Computed values

Formula & Symmetry & System & Theory & Remark & ⁹¹Zr Fermi contact term A_iso [MHz] \\
\hline
monoclinic ZrO2 & P21/c & interstitial C, charge +3, spin 1/2, about C1 symmetry, nucleus: Zr with 7 O at 2.03 to 2.25 Å and 1 C at 2.65 Å, 2.65 Å from the atom with the most spin & HSE06 & this charge is never the stable one; the isotropic part is numerically unsure by about 3 MHz; the isotropic part lacks core polarization & -9.80 \\
ordered Hf₀.₅Zr₀.₅O₂ & Pc, monoclinic & Ge atom occupying a Hf lattice site, polar orthorhombic phase, Hf and Zr in alternate (001) planes, charge -1, spin 1/2, about C1 symmetry, nucleus: Zr with 7 O at 2.06 to 2.29 Å, 3.45 Å from the atom with the most spin & HSE06 & this charge is never the stable one; the isotropic part is numerically unsure by about 3 MHz; the isotropic part lacks core polarization & -3.98 \\